Relaxed structures from a DFT study of O at the Σ19 (116)[1-10] symmetric tilt grain boundary in bcc W

They can include metastable forms and reference structures, such as a clean host or a free molecule. Learned potentials proposed many of the starting structures, and made any amorphous part.

A slab (OW99), relaxed in r2SCAN with the first 14 atoms held:
100
Lattice="4.4816 6.9066 0 -4.4816 6.9066 0 0 0 38.1" pbc="T T F"
W -1.12 4.645 16.934
W -1.12 11.553 16.934
W 1.121 2.416 17.765
W 1.121 9.322 17.765
W 1.121 5.009 18.332
W -1.12 7.203 18.313
W 3.362 7.202 18.313
W 1.121 11.916 18.332
W -1.12 4.734 19.692
W -1.12 11.641 19.692
W -3.361 7.05 19.906
W 1.121 7.05 19.906
W -1.12 2.185 20.44
W -1.12 9.092 20.44
W 1.121 2.001 6.496
W 1.121 8.907 6.496
W -1.12 7.114 6.909
W 3.362 7.114 6.909
W 1.121 4.576 7.411
W 1.121 11.483 7.411
W -1.12 2.519 7.838
W -1.12 9.426 7.838
W -3.361 7.199 8.334
W 1.121 7.199 8.334
W -1.12 5.053 8.821
W -1.12 11.96 8.821
W 1.121 2.88 9.388
W 1.121 9.786 9.388
W -1.12 7.6 9.909
W 3.362 7.6 9.909
W -3.361 5.412 10.433
W 1.121 5.412 10.433
W -1.12 3.236 10.912
W -1.12 10.142 10.912
W -3.361 7.95 11.429
W 1.121 7.95 11.429
W -1.12 5.772 11.943
W 3.362 5.771 11.943
W 1.121 3.584 12.45
W 1.121 10.49 12.45
W -1.12 8.314 12.995
W 3.362 8.314 12.995
W -3.36 6.132 13.489
W 1.121 6.132 13.489
W -1.12 3.935 13.97
W -1.12 10.842 13.97
W 1.121 1.765 14.534
W 1.121 8.671 14.534
W -1.12 6.504 15.027
W 3.362 6.505 15.027
W 1.121 4.282 15.475
W 1.121 11.189 15.475
W -1.12 2.116 16.131
W -1.12 9.023 16.131
W -3.36 6.905 16.575
W 1.121 6.905 16.575
W 1.121 4.359 21.089
W 1.121 11.267 21.089
W -1.12 6.613 21.526
W 3.361 6.614 21.531
W 1.122 1.856 22.009
W 1.12 8.763 22.007
W -1.12 4.015 22.607
W -1.12 10.925 22.606
W -3.36 6.229 23.062
W 1.121 6.228 23.065
W -1.12 8.407 23.59
W 3.363 8.405 23.587
W 1.123 3.677 24.111
W 1.12 10.585 24.11
W -1.12 5.861 24.603
W 3.362 5.86 24.615
W -3.36 8.047 25.112
W 1.12 8.043 25.105
W -1.117 3.313 25.658
W -1.122 10.218 25.655
W -3.364 5.502 26.152
W 1.125 5.498 26.162
W -1.12 7.674 26.68
W 3.364 7.682 26.676
W 1.124 2.965 27.184
W 1.124 9.867 27.165
W -1.117 5.14 27.654
W -1.124 12.057 27.7
W -3.364 7.333 28.194
W 1.129 7.328 28.177
W -1.112 2.598 28.748
W -1.118 9.505 28.729
W 1.127 11.672 29.247
W 1.118 4.791 29.305
W -1.109 6.925 29.775
W 3.37 6.943 29.792
W 1.126 2.222 30.241
W 1.136 9.089 30.242
W -1.217 4.362 30.591
W -1.052 11.207 30.698
W 1.185 6.72 31.134
W -3.391 6.699 31.173
W -1.162 8.736 31.626
O -2.953 8.238 32.347

A slab (W99), relaxed in r2SCAN with the first 14 atoms held:
99
Lattice="4.4816 6.9066 0 -4.4816 6.9066 0 0 0 38.1" pbc="T T F"
W -1.12 4.646 16.934
W -1.12 11.552 16.934
W 1.121 2.415 17.765
W 1.121 9.322 17.765
W 1.121 5.009 18.332
W -1.12 7.202 18.313
W 3.362 7.202 18.313
W 1.121 11.916 18.332
W -1.12 4.734 19.692
W -1.12 11.641 19.692
W -3.361 7.05 19.906
W 1.121 7.05 19.906
W -1.12 2.185 20.44
W -1.12 9.092 20.44
W 1.129 1.994 6.497
W 1.129 8.901 6.497
W -1.112 7.109 6.909
W 3.369 7.109 6.909
W 1.128 4.571 7.412
W 1.128 11.478 7.412
W -1.112 2.514 7.839
W -1.112 9.421 7.839
W -3.353 7.193 8.334
W 1.128 7.193 8.334
W -1.113 5.048 8.822
W -1.113 11.955 8.822
W 1.128 2.875 9.388
W 1.128 9.781 9.388
W -1.113 7.595 9.909
W 3.368 7.595 9.909
W -3.354 5.408 10.434
W 1.127 5.408 10.434
W -1.114 3.231 10.912
W -1.114 10.138 10.912
W -3.355 7.946 11.43
W 1.127 7.945 11.43
W -1.114 5.768 11.944
W 3.367 5.768 11.944
W 1.126 3.58 12.45
W 1.126 10.487 12.45
W -1.115 8.311 12.995
W 3.367 8.311 12.995
W -3.356 6.129 13.49
W 1.125 6.129 13.49
W -1.116 3.932 13.97
W -1.116 10.839 13.97
W 1.125 1.762 14.534
W 1.124 8.669 14.534
W -1.117 6.502 15.028
W 3.365 6.503 15.027
W 1.123 4.28 15.476
W 1.123 11.187 15.476
W -1.118 2.115 16.132
W -1.118 9.021 16.131
W -3.359 6.904 16.576
W 1.123 6.904 16.576
W 1.12 4.362 21.09
W 1.12 11.268 21.09
W -1.121 6.614 21.525
W 3.361 6.616 21.53
W 1.121 1.858 22.008
W 1.119 8.765 22.008
W -1.121 4.017 22.606
W -1.121 10.927 22.605
W -3.362 6.231 23.064
W 1.12 6.231 23.064
W -1.122 8.41 23.588
W 3.36 8.408 23.586
W 1.12 3.68 24.111
W 1.118 10.587 24.111
W -1.122 5.865 24.6
W 3.36 5.865 24.614
W -3.362 8.05 25.106
W 1.118 8.05 25.106
W -1.122 10.224 25.649
W -1.122 3.32 25.655
W -3.367 5.505 26.158
W 1.121 5.505 26.158
W -1.123 7.679 26.674
W 3.359 7.687 26.677
W 1.117 2.968 27.172
W 1.119 9.874 27.172
W -1.123 5.15 27.655
W -1.123 12.063 27.699
W -3.367 7.336 28.181
W 1.12 7.335 28.181
W -1.123 2.605 28.742
W -1.123 9.513 28.714
W 1.109 4.787 29.282
W 1.126 11.694 29.282
W -1.123 6.934 29.786
W 3.358 6.963 29.798
W 1.141 2.179 30.247
W 1.093 9.085 30.247
W -1.123 4.363 30.585
W -1.123 11.228 30.69
W -3.404 6.687 31.12
W 1.157 6.687 31.12
W -1.124 8.781 31.599

A slab (OW100), relaxed in r2SCAN with the first 14 atoms held:
101
Lattice="4.4816 6.9066 0 -4.4816 6.9066 0 0 0 38.1" pbc="T T F"
W -1.12 4.645 16.934
W -1.12 11.553 16.934
W 1.121 2.416 17.765
W 1.121 9.322 17.765
W 1.121 5.009 18.332
W -1.12 7.203 18.313
W 3.362 7.202 18.313
W 1.121 11.916 18.332
W -1.12 4.734 19.692
W -1.12 11.641 19.692
W -3.361 7.05 19.906
W 1.121 7.05 19.906
W -1.12 2.185 20.44
W -1.12 9.092 20.44
W 1.121 2 6.496
W 1.121 8.906 6.496
W -1.119 7.114 6.908
W 3.362 7.114 6.908
W 1.121 4.576 7.412
W 1.121 11.483 7.411
W -1.119 2.519 7.839
W -1.119 9.425 7.839
W -3.36 7.198 8.334
W 1.121 7.198 8.334
W -1.119 5.053 8.821
W -1.119 11.959 8.821
W 1.121 2.879 9.388
W 1.121 9.786 9.388
W -1.119 7.599 9.909
W 3.362 7.599 9.909
W -3.36 5.412 10.434
W 1.121 5.412 10.434
W -1.119 3.235 10.912
W -1.119 10.142 10.912
W -3.36 7.949 11.43
W 1.121 7.949 11.43
W -1.119 5.771 11.943
W 3.362 5.771 11.943
W 1.121 3.584 12.45
W 1.121 10.49 12.45
W -1.12 8.314 12.995
W 3.362 8.314 12.995
W -3.36 6.132 13.489
W 1.121 6.132 13.489
W -1.12 3.934 13.97
W -1.12 10.841 13.97
W 1.121 1.765 14.534
W 1.121 8.671 14.534
W -1.12 6.504 15.028
W 3.362 6.504 15.027
W 1.121 4.282 15.475
W 1.121 11.188 15.475
W -1.12 2.116 16.132
W -1.12 9.022 16.132
W -3.361 6.905 16.576
W 1.121 6.904 16.576
W 1.121 4.36 21.091
W 1.122 11.267 21.091
W -1.119 6.615 21.524
W 3.362 6.614 21.529
W 1.122 1.856 22.009
W 1.122 8.763 22.012
W -1.119 4.017 22.605
W -1.119 10.923 22.603
W -3.361 6.224 23.065
W 1.122 6.227 23.063
W -1.119 8.402 23.587
W 3.362 8.405 23.582
W 1.122 3.677 24.112
W 1.121 10.582 24.114
W -1.119 5.861 24.603
W 3.361 5.86 24.616
W -3.359 8.047 25.106
W 1.122 8.045 25.117
W -1.122 3.315 25.649
W -1.118 10.222 25.644
W -3.362 5.498 26.163
W 1.12 5.499 26.155
W -1.116 7.679 26.679
W 3.361 7.676 26.666
W 1.123 2.954 27.173
W 1.116 9.87 27.192
W -1.132 5.146 27.663
W -1.115 12.035 27.701
W -3.351 7.337 28.171
W 1.13 7.321 28.207
W -1.123 2.625 28.694
W -1.115 9.494 28.7
W 1.124 4.778 29.245
W 1.097 11.685 29.309
W 3.39 6.992 29.73
W -1.114 6.928 29.779
W 1.142 2.246 30.258
W 1.096 9.152 30.268
W -1.123 4.302 30.679
W -1.255 11.259 30.895
W -3.32 6.792 31.138
W 1.304 6.536 31.26
W -1.15 1.85 31.572
W -1.083 8.652 31.602
O 2.307 5.321 32.329

A slab (W100), relaxed in r2SCAN with the first 14 atoms held:
100
Lattice="4.4816 6.9066 0 -4.4816 6.9066 0 0 0 38.1" pbc="T T F"
W -1.12 4.645 16.934
W -1.12 11.553 16.934
W 1.121 2.416 17.765
W 1.121 9.322 17.765
W 1.121 5.009 18.332
W -1.12 7.203 18.313
W 3.362 7.202 18.313
W 1.121 11.916 18.332
W -1.12 4.734 19.692
W -1.12 11.641 19.692
W -3.361 7.05 19.906
W 1.121 7.05 19.906
W -1.12 2.185 20.44
W -1.12 9.092 20.44
W 1.121 2 6.496
W 1.121 8.907 6.496
W -1.12 7.115 6.908
W 3.362 7.115 6.908
W 1.121 4.577 7.411
W 1.121 11.483 7.411
W -1.12 2.519 7.839
W -1.12 9.426 7.839
W -3.361 7.199 8.334
W 1.121 7.199 8.334
W -1.12 5.053 8.821
W -1.12 11.96 8.821
W 1.121 2.88 9.388
W 1.121 9.786 9.388
W -1.12 7.6 9.909
W 3.362 7.6 9.909
W -3.361 5.413 10.433
W 1.121 5.412 10.433
W -1.12 3.236 10.912
W -1.12 10.142 10.912
W -3.361 7.95 11.43
W 1.121 7.95 11.43
W -1.12 5.772 11.943
W 3.362 5.772 11.943
W 1.121 3.584 12.45
W 1.121 10.491 12.45
W -1.12 8.314 12.995
W 3.362 8.315 12.995
W -3.361 6.133 13.489
W 1.121 6.133 13.489
W -1.12 3.935 13.97
W -1.12 10.842 13.97
W 1.121 1.765 14.534
W 1.121 8.672 14.534
W -1.12 6.505 15.027
W 3.362 6.505 15.027
W 1.121 4.282 15.475
W 1.121 11.189 15.475
W -1.12 2.116 16.131
W -1.12 9.023 16.131
W -3.36 6.905 16.575
W 1.121 6.905 16.575
W 1.122 4.362 21.091
W 1.122 11.268 21.091
W -1.119 6.616 21.527
W 3.363 6.616 21.527
W 1.122 1.858 22.01
W 1.122 8.764 22.01
W -1.118 4.018 22.605
W -1.118 10.925 22.605
W -3.359 6.23 23.067
W 1.122 6.229 23.067
W -1.118 8.408 23.585
W 3.364 8.408 23.585
W 1.123 3.679 24.114
W 1.123 10.586 24.114
W -1.118 5.865 24.608
W 3.364 5.865 24.608
W -3.358 8.049 25.111
W 1.123 8.049 25.111
W -1.117 3.319 25.651
W -1.117 10.226 25.651
W -3.358 5.504 26.158
W 1.123 5.504 26.158
W -1.117 7.681 26.674
W 3.364 7.681 26.674
W 1.124 2.969 27.184
W 1.124 9.876 27.184
W -1.117 5.145 27.667
W -1.117 12.052 27.667
W -3.358 7.333 28.193
W 1.124 7.333 28.193
W -1.117 2.613 28.715
W -1.117 9.519 28.715
W 1.124 4.788 29.279
W 1.124 11.694 29.279
W -1.117 6.933 29.768
W 3.365 6.933 29.767
W 1.124 2.256 30.262
W 1.124 9.162 30.261
W -1.117 4.313 30.688
W -1.116 11.22 30.688
W -3.358 6.854 31.194
W 1.125 6.854 31.194
W -1.116 1.734 31.604
W -1.116 8.641 31.605
